Calculations on O segregated to the Σ75 (3 $\bar{4}$ 0)/(2 $\bar{1}$1 10) asymmetric grain boundary (52.2°) in fcc Rh (lowest arrangement found, 1.85 solute atoms per nm²) with RPBE (remark: not checked against measurements; the solute changed the boundary's structure) yield a segregation energy from its most stable site in bulk Rh, mean per solute atom (negative if bound) of -1.74 eV.